Calculated properties

antiperovskite Ba3SnO (Pm-3m); DFT (LDA); modulus of rigidity (Hill average): 29.27 GPa; Young's modulus (Voigt–Reuss–Hill average): 72.05 GPa; elastic stiffness c11: 86.47 GPa; elastic stiffness c12: 23.70 GPa; elastic stiffness c44: 27.93 GPa; Poisson's ratio from the Hill-averaged bulk and shear moduli: 0.231
AgNa4Cl5 (Immm), cell parameters taken from KNa4Cl5; DFT-r2SCAN; modulus of rigidity (Hill average): 11.07 GPa; Young's modulus (Voigt–Reuss–Hill average): 27.83 GPa; Poisson's ratio from the Hill-averaged bulk and shear moduli: 0.258; longitudinal sound velocity vl (polycrystalline): 3.603 km/s; polycrystalline shear wave velocity: 2.059 km/s
Ni2AgCuSn4 (P-3m1); SevenNet-l3i5 (machine-learned potential); modulus of rigidity (Hill average): 22.72 GPa; Young's modulus (Voigt–Reuss–Hill average): 62.14 GPa; elastic stiffness c11: 103.4 GPa; elastic stiffness c12: 74.83 GPa; elastic stiffness c13: 56.70 GPa; elastic stiffness c33: 120.7 GPa
CsHfCl3 (P63/mmc); MACE-MPA-0 (machine-learned potential); modulus of rigidity (Hill average): 10.96 GPa; Young's modulus (Voigt–Reuss–Hill average): 28.48 GPa; elastic stiffness c11: 31.83 GPa; elastic stiffness c12: 16.97 GPa; elastic stiffness c13: 13.40 GPa; elastic stiffness c33: 69.74 GPa
Li2V2SeTe3 (P3m1), at p = 4 GPa; CHGNet 0.3.0 (machine-learned potential); modulus of rigidity (Hill average): 16.75 GPa; Young's modulus (Voigt–Reuss–Hill average): 43.71 GPa; elastic stiffness c11: 52.18 GPa; elastic stiffness c12: 29.30 GPa; elastic stiffness c13: 28.44 GPa; elastic stiffness c33: 59.71 GPa
Sr2ScNbO6 (Fm-3m); DFT-PBEsol; modulus of rigidity (Hill average): 97.14 GPa; Young's modulus (Voigt–Reuss–Hill average): 243.4 GPa; elastic stiffness c11: 329.1 GPa; elastic stiffness c12: 81.50 GPa; elastic stiffness c44: 82.53 GPa
PdNi2BiIn6 (Pm); SevenNet-0 (machine-learned potential); modulus of rigidity (Hill average): 10.03 GPa; Young's modulus (Voigt–Reuss–Hill average): 28.26 GPa; Poisson's ratio from the Hill-averaged bulk and shear moduli: 0.409; longitudinal sound velocity vl (polycrystalline): 2.781 km/s; polycrystalline shear wave velocity: 1.091 km/s; θD^el: 131.2 K
Cu3SbS4 (P-43m); MACE-MPA-0 (machine-learned potential); modulus of rigidity (Hill average): 18.44 GPa; Young's modulus (Voigt–Reuss–Hill average): 50.46 GPa; elastic stiffness c11: 79.31 GPa; elastic stiffness c12: 56.14 GPa; elastic stiffness c44: 25.18 GPa; Poisson's ratio from the Hill-averaged bulk and shear moduli: 0.368
Te (Pm-3m); MACE-MPA-0 (machine-learned potential); modulus of rigidity (Hill average): 10.09 GPa; Young's modulus (Voigt–Reuss–Hill average): 28.02 GPa; elastic stiffness c11: 74.01 GPa; elastic stiffness c12: 25.84 GPa; elastic stiffness c44: 5.12 GPa; Poisson's ratio from the Hill-averaged bulk and shear moduli: 0.389; vs observed: Te (P3121): shear modulus 16.7 GPa (polycrystal, 298 K); Te (hexagonal, P3121): Young's modulus 40 GPa, Poisson's ratio 0.33
TaNb2Mo8 (C2/m); SevenNet-l3i5 (machine-learned potential); modulus of rigidity (Hill average): 47.05 GPa; Young's modulus (Voigt–Reuss–Hill average): 132.5 GPa; Poisson's ratio from the Hill-averaged bulk and shear moduli: 0.408; longitudinal sound velocity vl (polycrystalline): 5.401 km/s; polycrystalline shear wave velocity: 2.126 km/s; θD^el: 282.0 K
ordered BaMg0.75Cd0.25 (P4/mmm); PET-OMAD-S (machine-learned potential); modulus of rigidity (Hill average): 11.03 GPa; Young's modulus (Voigt–Reuss–Hill average): 27.52 GPa; elastic stiffness c11: 26.45 GPa; elastic stiffness c12: 14.48 GPa; elastic stiffness c13: 14.34 GPa; elastic stiffness c33: 24.63 GPa
CaBi2SnO6 (P-6m2); SevenNet-l3i5 (machine-learned potential); modulus of rigidity (Hill average): 32.72 GPa; Young's modulus (Voigt–Reuss–Hill average): 89.32 GPa; elastic stiffness c11: 164.6 GPa; elastic stiffness c12: 109.4 GPa; elastic stiffness c13: 81.64 GPa; elastic stiffness c33: 133.8 GPa
Sr3Al3Ge2TaO14 (P321); SevenNet-0+D3(BJ) (machine-learned potential); modulus of rigidity (Hill average): 45.61 GPa; Young's modulus (Voigt–Reuss–Hill average): 118.2 GPa; elastic stiffness c11: 139.3 GPa; elastic stiffness c12: 63.25 GPa; elastic stiffness c13: 71.09 GPa; elastic stiffness c33: 189.3 GPa
ordered Sn0.125Si0.875 (P-4m2), cell parameters taken from GeSi7; DFT-r2SCAN; modulus of rigidity (Hill average): 61.62 GPa; Young's modulus (Voigt–Reuss–Hill average): 156.4 GPa; elastic stiffness c11: 204.6 GPa; elastic stiffness c12: 52.12 GPa; elastic stiffness c13: 82.51 GPa
Fe6Al2N (P4/mmm); PET-OMat-S (machine-learned potential); modulus of rigidity (Hill average): 81.03 GPa; Young's modulus (Voigt–Reuss–Hill average): 204.1 GPa; elastic stiffness c11: 258.0 GPa; elastic stiffness c12: 65.35 GPa; elastic stiffness c13: 111.2 GPa; elastic stiffness c33: 183.8 GPa
NbIrGe (P-42m); PET-OMat-S (machine-learned potential); modulus of rigidity (Hill average): 61.42 GPa; Young's modulus (Voigt–Reuss–Hill average): 164.3 GPa; elastic stiffness c11: 245.2 GPa; elastic stiffness c12: 130.6 GPa; elastic stiffness c13: 128.4 GPa; elastic stiffness c33: 251.9 GPa
CsCuIrCl6 (P312); SevenNet-l3i5+D3(BJ) (machine-learned potential); modulus of rigidity (Hill average): 5.49 GPa; Young's modulus (Voigt–Reuss–Hill average): 15.21 GPa; elastic stiffness c11: 32.72 GPa; elastic stiffness c12: 20.39 GPa; elastic stiffness c13: 16.37 GPa; elastic stiffness c33: 28.95 GPa
MgTi3Fe4 (R-3m); EAM (force field); modulus of rigidity (Hill average): 49.19 GPa; Young's modulus (Voigt–Reuss–Hill average): 132.0 GPa; elastic stiffness c11: 229.9 GPa; elastic stiffness c12: 105.0 GPa; elastic stiffness c13: 81.59 GPa; elastic stiffness c33: 252.7 GPa
Ca2MgAuN (P4/mmm); SevenNet-l3i5 (machine-learned potential); modulus of rigidity (Hill average): 31.93 GPa; Young's modulus (Voigt–Reuss–Hill average): 81.26 GPa; elastic stiffness c11: 109.1 GPa; elastic stiffness c12: 26.22 GPa; elastic stiffness c13: 34.87 GPa; elastic stiffness c33: 128.2 GPa
VRuCoSi3 (Pmm2); PET-OMat-S (machine-learned potential); modulus of rigidity (Hill average): 43.66 GPa; Young's modulus (Voigt–Reuss–Hill average): 120.6 GPa; Poisson's ratio from the Hill-averaged bulk and shear moduli: 0.381; longitudinal sound velocity vl (polycrystalline): 6.296 km/s; polycrystalline shear wave velocity: 2.760 km/s; θD^el: 382.6 K
Pd3CoPtNi7 (Pmm2); PET-OMat-S (machine-learned potential); modulus of rigidity (Hill average): 80.88 GPa; Young's modulus (Voigt–Reuss–Hill average): 211.8 GPa; Poisson's ratio from the Hill-averaged bulk and shear moduli: 0.309; longitudinal sound velocity vl (polycrystalline): 5.173 km/s; polycrystalline shear wave velocity: 2.719 km/s; θD^el: 390.6 K
RuNi3 (Pm-3m); PET-OMat-S (machine-learned potential); modulus of rigidity (Hill average): 86.27 GPa; Young's modulus (Voigt–Reuss–Hill average): 227.2 GPa; elastic stiffness c11: 273.1 GPa; elastic stiffness c12: 172.9 GPa; elastic stiffness c44: 124.1 GPa; Poisson's ratio from the Hill-averaged bulk and shear moduli: 0.317
Sc4Sb3Se (Pmm2); PET-OMat-S (machine-learned potential); modulus of rigidity (Hill average): 37.38 GPa; Young's modulus (Voigt–Reuss–Hill average): 93.68 GPa; Poisson's ratio from the Hill-averaged bulk and shear moduli: 0.253; longitudinal sound velocity vl (polycrystalline): 4.667 km/s; polycrystalline shear wave velocity: 2.684 km/s; θD^el: 303.6 K
ordered Sn0.5Si6.5Pb (P-42m); GFN1-xTB (tight binding); modulus of rigidity (Hill average): 30.24 GPa; Young's modulus (Voigt–Reuss–Hill average): 79.64 GPa; elastic stiffness c11: 102.0 GPa; elastic stiffness c12: 56.55 GPa; elastic stiffness c13: 57.36 GPa; elastic stiffness c33: 105.3 GPa